Computed values

Si(001) with an overlayer of Si₄O₅N₂, O atom (bonded to 2 Si at 1.59 to 1.76 Å with an angle of 162°; 2.2 Å from the defect's centre; 2.5 Å into the amorphous Si4O5N2 from the interface) at interstitial H (charge -1; 4.2 Å into the amorphous Si4O5N2 from the interface) in a stack
functional: r2SCAN ΔSCF on HSE06 geometries
remark: atoms' shifts narrowly missed their lab check; one small model of the interface
O 1s CLS vs. mean BE inside defect-free a-Si₄O₅N₂: -1.76 eV

Al substituting for one Ti atom 2.8 Å beneath the Si/Ti-terminated (131) surface of C54 TiSi₂, axes a < b < c
functional: rev-vdW-DF2
remark: this method missed its lab check on pure metals
energy to replace one titanium atom with aluminum using the elemental solids as reservoirs: 2.86 eV
segregation energy E_seg with respect to the same type of site at a depth of 4.6 Å (negative if this site is favoured): 0.17 eV

bare Ru(0001), N atom (bonded to 2 C and Al, and to Ru of the surface; one of 3 alike) of intact adsorbed Al(NMe2)3, coverage 0.99 per nm²
functional: r2SCAN ΔSCF on r2SCAN+rVV10 geometries
remark: its lab check passed, but had no case like this
N 1s core-level binding energy relative to E_F (calibrated against one experimental peak): 398.72 eV

CH₂CCCCH₂ adsorbate on Ru/Si-terminated RuSi(110) in the CsCl structure
functional: r2SCAN+rVV10//rev-vdW-DF2
remark: the same calculation in rev-vdW-DF2 missed its lab check
adsorption energy E_ads (negative = bound): -2.78 eV
ΔE_f [CH₄(g)/H₂(g) reference]: 7.35 eV

RuO4 adsorbed on amorphous Si3N4 with 4.3 NH2 and 4.3 NH per nm², coverage 0.86 per nm², intact
functional: r2SCAN+rVV10
remark: not checked against measurements; a lower magnetic state wasn't used; one small patch, and a learned potential made the glass; the surface is metastable, as it has a lower form; a bond of the surface opens
adsorption energy (negative if bound): -1.23 eV

2×1-reconstructed Si₀.₅Ge₀.₅(100) surface, one H per dimer atom, etch step (*Ge)2(*SiH)GeH + H2O2(g) → (*Ge)2GeH(OH) + *SiH(OH) (H2O2 breaking the Ge-Si dimer bond), 1.22 nm² cell
functional: RPBE//r2SCAN+rVV10
remark: not checked against measurements; one random arrangement of the alloy
E(product) − E(separated reactants): -3.85 eV

HF adsorbed on silicon (100)-(2×1) with one NH₂ and one H on every dimer, the NH₂ groups lined up on the same side of the row, coverage 0.85 per nm², intact
functional: r2SCAN+rVV10
sum of the net atomic Bader charges over the adsorbate: -0.10 e
ΔE_vac on adsorption: 0.38 eV

the gas-phase dissociative ionization e⁻ + Si(NHSiMe3) → Si⁺ + NHSiMe3 + 2 e⁻
functional: PBE0-D3(BJ)//ωB97X-D3(BJ)
remark: not checked against measurements
reaction threshold energy from thermochemistry at 0 K: 12.75 eV

amorphous In-Ga-Zn oxide (In:Ga:Zn = 2:1:2), O atom (bonded to 1 Ga and 2 Zn; 3.18 Å from the defect) at an O vacancy (charge 0; the missing O was bonded to 2 In and 2 Zn; nearest metals Zn at 1.8 Å, In at 1.9 Å, Zn at 2.2 Å, In at 2.5 Å and In at 2.9 Å)
functional: LAK on r2SCAN geometries
remark: such values missed their lab check; a learned potential made the glass; it may ionize in a larger cell
¹⁷O quadrupole coupling C_Q (eQV_zz/h): 4.13 MHz

gas-phase ion-pair formation e⁻ + Mo(allyl)(CO)2 → Mo(CO)2⁺ + allyl⁻ + e⁻
functional: B2GP-PLYP-D3(BJ)//ωB97X-D3(BJ)
remark: not checked against measurements; a ground state's spin is unsure
reaction threshold energy from thermochemistry at 0 K: 9.78 eV

the gas-phase ion-pair formation e⁻ + InCl2(dmae) → InCl2⁻ + dmae⁺ (rearranged) + e⁻, dmae: 2-dimethylaminoethoxo
functional: B2GP-PLYP-D3(BJ)//ωB97X-D3(BJ)
remark: not checked against measurements
reaction threshold energy from thermochemistry at 0 K: 5.55 eV

InP(110) (clean surface), C atom (in C3H9Si; bonded to 3 H and Si; one of 3 alike) of the adsorbed product of the step SiMe3(NMe2) → SiMe3* + NMe2*, coverage 0.68 per nm²
functional: HSE06 ΔSCF on r2SCAN+rVV10 geometries
remark: not checked against measurements; the product may have lower forms
binding-energy offset of the C 1s XPS peak from that of C bonded to 3 H and one Si in gas-phase N-(trimethylsilyl)dimethylamine: -0.88 eV

the transition state of the gas-phase abstraction Ru(dmbd)(CO)3 + OH → Ru(CH3C(CH2)C(CH2)CH2)(CO)3 + H2O, doublet path; dmbd: 2,3-dimethylbutadiene
functional: ωB97X-D3(BJ)
magnitude of the imaginary wavenumber: 690 cm^-1
sum of Hirshfeld charges on the atoms of the first reactant: 0.08 e
spin density summed over the first reactant's atoms: 0.34

dissociative electron capture by Ga(SiH₃) in the gas phase to form Ga⁻ and SiH₃
functional: r2SCAN-D4//ωB97X-D3(BJ)
remark: not checked against measurements; an atom's spin-orbit lowering may be too small
reaction threshold energy from thermochemistry at 0 K: 1.71 eV

amorphous Ga2O3, O atom (bonded to 3 Ga; 3.19 Å from the defect) at an O vacancy holding one H (charge -1; as H on metal; the missing O was bonded to 3 Ga; nearest metals Ga at 1.6 Å, Ga at 1.9 Å, Ga at 2.4 Å, Ga at 3.2 Å and Ga at 3.5 Å)
functional: r2SCAN meta-GGA
remark: such values missed their lab check; a learned potential made the glass; metals trap two of the electrons, and in HSE06 such forms are almost never as stable as charge +1
¹⁷O quadrupole coupling C_Q (eQV_zz/h): 5.32 MHz
EFG asymmetry parameter η: 0.47

amorphous oxide of In and Zn in the atomic ratio 5:1, In atom (bonded to 5 O; 2.84 Å from the defect) at interstitial H (charge -1; as a hydroxyl; nearest metals In at 2.4 Å, In at 2.7 Å, In at 2.7 Å, In at 2.7 Å and In at 2.8 Å)
functional: LAK on r2SCAN geometries
remark: such values missed their lab check, which had only other elements; a learned potential made the glass; it may ionize in a larger cell; metals trap two of the electrons, and in HSE06 such forms are almost never as stable as charge +1
nuclear quadrupole interaction constant C_Q(¹¹⁵In): 199 MHz

Mo(N(CH₃)₂)4* dissociation to Mo(CH₃NCH₂)(N(CH₃)₂)3* + H* on the Mo(110) slab with a pre-existing B adlayer of 24.0 atoms per nm², 1.75 nm² cell
functional: RPBE//rev-vdW-DF2
remark: the search may have missed a lower arrangement of the layer
forward activation barrier from the adsorbed reactant: 0.94 eV
activation barrier for the back reaction starting from separately adsorbed products: 2.05 eV
transition-state energy relative to the gas-phase reactant: -0.04 eV

InAs (F-43m) with C on 3.7% of the As sites (6.6×10²⁰ cm⁻³), periodic array of neutral dopants, at the undoped r2SCAN+rVV10 lattice, no spin-orbit coupling
functional: r2SCAN meta-GGA
remark: not checked against measurements
zone-folding-corrected Fermi velocity ratio v_F(doped)/v_F(undoped band): 0.97
spectral weight of the unfolded band at the Fermi surface: 98 %
site-projected band weight on C (Fermi surface): 2.2 %
replaced-atom character of the undoped band at the Fermi surface: 2.7 %

second transition state in the aqueous cleavage of the Si-N bond of Si(NH2)F2-NH2 (a cluster model of silicon nitride) by HF with H3O⁺, 3 further explicit waters, etchant at 1 mol/L, its parts already together, associative path; at this point: H transfer
functional: ωB97M-V/SMD//B3LYP-D4
Si-N Wiberg bond order (bond to the leaving group): 0.48
IAO charge on the central Si atom: 2.01 e
intrinsic atomic orbital (IAO) charge of the departing nitrogen: -0.79 e

monolayer BN on a polar monolayer of α-In2Se3-type Ga2Se3, √7×√7 on √3×√3 cells, rotated by 11°, the polar layer strained to fit, the polar layer's dipole towards BN, which lies on its fourfold side
functional: HSE06 on r2SCAN+rVV10 geometries
remark: not checked against measurements
valence band maximum relative to the vacuum above (at 0.50 of the way from Γ to K in the supercell's folded zone): -5.273 eV
fraction of the VBM state localized on layer 1 from the bottom: 100 %
fraction of the VBM state localized on layer 2 from the bottom: 0.00 %
E_CBM − E_vac (top-side vacuum, Γ of the supercell BZ): -3.478 eV
share of the CBM partial charge density in layer 1 from the bottom: 99 %
share of the CBM partial charge density in layer 2 from the bottom: 1 %

CH₃CH₂CH₂CH* → CH₃CH₂CH₂C* + H* on Ir(211)
functional: optB88-vdW//rev-vdW-DF2
remark: the same calculation in rev-vdW-DF2 missed its lab check
forward activation barrier from the adsorbed reactant: 0.39 eV

SiN:H (amorphous, H content 20 at.%, model Si₄₄N₆₂H₂₆), one Kr atom, at one cell's bottleneck, in a ring of 7 Si and 7 N atoms, centred 1.71 Å from the nearest atom of the undisturbed glass, closest contact Kr to H 2.42 Å
functional: transition-state theory on r2SCAN+rVV10
remark: not checked against measurements; the glass is a bond-switching model; bonds of the glass change; uncertain by an order of magnitude or more; a real film may be far more permeable
decimal logarithm of the permeability P (mol m⁻¹ s⁻¹ Pa⁻¹) of that simulation cell in the dilute-gas limit at 25 °C: -86.4
decimal logarithm of the permeability P (mol m⁻¹ s⁻¹ Pa⁻¹) of that simulation cell in the dilute-gas limit at 200 °C: -59.9
decimal logarithm of the permeability P (mol m⁻¹ s⁻¹ Pa⁻¹) of that simulation cell in the dilute-gas limit at 400 °C: -46.4

gas-phase reaction SnF3Cl → SnF2Cl + F
functional: PBE0-D3(BJ)
BDE at 298 K: 432.4 kJ/mol
molar reaction entropy Δ_rS_m at 298 K and 1 bar: 149 J/(mol K)

tetragonal CaGe₂Ni₂ [I4/mmm, tetragonal]
functional: r2SCAN meta-GGA
remark: not checked against measurements
Sharvin conductance per unit area through the (001) plane: 0.632 ×10¹⁵ S/m²
Sharvin conductance per unit area through the (100) plane: 0.799 ×10¹⁵ S/m²
Sharvin conductance per unit area through the (110) plane: 0.775 ×10¹⁵ S/m²
Sharvin conductance per unit area through the (101) plane: 0.801 ×10¹⁵ S/m²
Sharvin conductance per unit area through the (111) plane: 0.785 ×10¹⁵ S/m²
direction-averaged specific Sharvin conductance: 0.766 ×10¹⁵ S/m²

gaseous RuH2(CO)3, name: tricarbonyldihydridoruthenium
functional: binary-encounter-Bethe (BEB) theory on Hartree-Fock orbitals with an ωB97M-V threshold
remark: not checked against measurements; Hartree-Fock's electronic state may differ from DFT's
maximum total electron ionization cross section σ_max: 13.5 Å²
electron ionization (EI) cross-section peak energy: 89 eV

reaction AlH(CH3)2* → Al(CH3)2* + H* on Al-terminated θ-CuAl2(001) precovered with 2.2 acac per nm², 1.83 nm² cell, acac: acetylacetonate
functional: RPBE//rev-vdW-DF2
remark: the layer has a lower arrangement that the search missed; the surface itself rearranges; counts from the reactant's rearranged layer
transition-state energy relative to the gas-phase reactant: 0.10 eV

coincidence interface of NiAl(110) with Ta-terminated WC-type TaN(0001), matched at 13:20 surface cells, rotated by 16.1°, TaN strained by 1.5% and -0.6%
functional: r2SCAN meta-GGA
remark: an idealized interface
r_min(Al–N) across the interface: 3.79 Å
r_min(Al–Ta) across the interface: 2.63 Å
r_min(Ni–N) across the interface: 3.62 Å
r_min(Ni–Ta) across the interface: 2.47 Å

amorphous InGaZnO4 (cooled at 3 K/ps), O atom (bonded to 2 In and 2 Ga; 3.41 Å from the defect) at an O vacancy (charge +2; the missing O was bonded to 1 In, 1 Ga and 2 Zn; nearest metals Ga at 1.9 Å, In at 2.1 Å, Zn at 2.5 Å, Zn at 2.5 Å and In at 3.7 Å)
functional: HSE06 on r2SCAN geometries
remark: such values missed their lab check; a learned potential made the glass
¹⁷O quadrupole coupling C_Q (eQV_zz/h): -2.41 MHz

amorphous Si₂N₂O substrate exposing 1.7 NH₂, 3.4 OH and 3.4 NH sites per square nanometer, (dimethylamino)trimethylsilane adsorbed, 1.18 nm² cell, gas at 10 Pa
functional: transition-state theory on r2SCAN+rVV10
remark: not checked against measurements; one patch of a glass that a learned potential made; the slab has a lower form
log10 θ_eq of the intact molecule at 250 °C, neglecting reactions: -7.0

amorphous TiO₂ with 4.1×10¹⁴ OH/cm², MoCl5 adsorbed on a full inhibitor layer of bis(dimethylamino)dimethylsilane (bound by SiMe2(NMe2)2 + H* → SiC4H12N* + C2H7N; 2.0 per nm²), less one molecule per cell,, 1.46 nm² cell, gas at 10 Pa
functional: transition-state theory on r2SCAN+rVV10
remark: not checked against measurements; one patch of a glass that a learned potential made; with estimated vibrations
log10 θ_eq of the intact molecule at 400 °C, neglecting reactions: -2.2

a-In–Ga–Zn–O with cation ratio In:Ga:Zn = 1:2:1, In atom (neighbours O at 2.10, 2.10, 2.15, 2.29 and 2.52 Å; nearest metal Ga at 2.90 Å; 4.45 Å from the defect) at an O vacancy holding one H (charge 0; as H on metal; the missing O was bonded to 1 In, 1 Ga and 1 Zn; nearest metals In at 2.0 Å, Zn at 2.1 Å, Ga at 2.5 Å, Ga at 3.2 Å and Zn at 3.5 Å)
functional: r2SCAN meta-GGA
remark: not checked against measurements; a learned potential made the glass; this method's Ga and In couplings were 30 to 70% too small in two measured radicals; the isotropic part lacks core polarization; this form is never the stable one in HSE06
isotropic ¹¹⁵In HFCC: 1268 MHz
¹¹⁵In A-tensor principal value (smallest by absolute value): 1211 MHz
¹¹⁵In hyperfine interaction along the principal axis of second-strongest coupling: 1217 MHz
largest-magnitude principal value of the ¹¹⁵In hyperfine tensor: 1376 MHz

cleavage of the Si–N bond of the silicon nitride cluster model Si(OH)₂F-NHSiH₃ by HF in aqueous solution, 3 further explicit waters, etchant at 1 mol/L, associative path
functional: ωB97M-V/SMD//B3LYP-D4
remark: this method missed its lab check; ωB97M-V's Si-N barriers are far below those from measured etch rates
gas-phase ΔE_el part of the activation Gibbs energy at 25 °C: 5.4 kJ/mol
implicit-solvent correction to the activation free energy at 25 °C: -24.2 kJ/mol
ZPE correction to the activation free energy at 25 °C: 6.5 kJ/mol
ΔH‡_thermal (25 °C, excl. ZPE): -2.0 kJ/mol
contribution of the entropy of activation to ΔG‡ at 25 °C (−TΔS‡): 55.2 kJ/mol